Crystal, Case, Theory, Electronic density of states near the Fermi level (within about 0.4 eV) [states/eV per atom]
antiperovskite Sc3InN, "Li_In, site fraction 1/8", PBEsol, 0.516